Computed values

At the r²SCAN level, NaSbN2 in I-42d, No. 122 shows a theoretical density of 4.65 g/cc, an energy relative to competing phases of 301 meV per atom and a cohesive energy (E_coh) of 3.24 eV atom⁻¹. According to HSE06+D3, Ba4ZnScRuMoO12 in Pmmn has a computed smallest valence-to-conduction band separation at the same k-point of 2.65 eV, a theoretical density of 6.72 g/cc and an energy relative to competing phases of 4 meV per atom. According to r2SCAN+rVV10, MgAuInS2 in C2/m has a formation enthalpy of -0.94 eV atom⁻¹. According to r2SCAN+U, MnVBO4 in Pnma has a theoretical density of 4.34 g/cc and an energy relative to competing phases of 16 meV per atom. At the r²SCAN level, LiCaCuS2 in P3m1 shows a K_0 of 67 GPa. According to r2SCAN+rVV10, the (201) surface plane of RbCdInBi2 in P2/m, No. 10 has a surface energy σ of 0.31 J m⁻². According to PBEsol, Co3Rh4Be3 in P4/mmm has a K_0 of 232 GPa. At the r²SCAN level, MgCoC in P3m1, No. 156 shows a theoretical density of 3.88 g/cc, an energy relative to competing phases of 77 meV per atom, a cohesive energy (E_coh) of 4.61 eV atom⁻¹ and a DOS at E_F of 0.42 per eV per atom.